Simulation summary

OFR2 gives Ti2Co3NiAl6 (I4mm) (at 6 GPa) a computed E_gap of 0.00 eV.
rVV10 gives Sn3Ti2S7Se3 (P3m1) (+0.75% uniaxial strain along [11-20]) (remark: without LO-TO splitting) a top zone-centre optical mode of 340 cm^-1.
HSE06+D3(BJ) gives AsP (P-3m1) (remark: without LO-TO splitting) a top zone-centre optical mode of 437 cm^-1.
MS-B86bl gives spinel nickel orthogermanate (at 12 GPa) a mean atomic volume of 9.6 Å³/atom.
DFT (LDA) gives TiAuAgCs2S4 (C222) (at 1 GPa) a mean atomic volume of 24.6 Å³/atom.
DFT-PBEsol gives Ca5B3O9F (Cm) a computed E_gap of 4.28 eV.
GFN1-xTB (tight binding) gives Al4As3Sb (P3m1) a mean atomic volume of 22.5 Å³/atom.
DFT-HSE06 gives tetragonal diplatinum silicide (+1% uniaxial strain along [001]) a softest optical mode frequency at q = 0 (negative if unstable) of 133.5 cm^-1.